Computed values

Q: What does r²SCAN give for interstitial Co in 3C-SiC (F-43m) (charge +1, 2 unpaired electrons)?
A: The distance from Co to Si (the 4th to 6th nearest Si) is 2.37 Å and the stretching force constant between Co and Si (the 4th to 6th nearest Si) is 3.4 eV/Å².